Simulation summary

Compound; Space group; Method; Result
Ni2CdTl3F9; P-3m1; r2SCAN+U; "Néel temperature 56 K; MFA critical temperature Tc 108 K; Weiss constant θ -123 K; magnon bandwidth 27 meV; maximum magnon velocity 9.8 km s⁻¹; smallest spin wave velocity 6.8 km s⁻¹"
FeVP4O14; P1; r2SCAN+U; "Néel temperature 1.1 K; MFA critical temperature Tc 4.5 K; Weiss constant θ -4.5 K; magnon bandwidth 0.46 meV; maximum magnon velocity 0.33 km s⁻¹"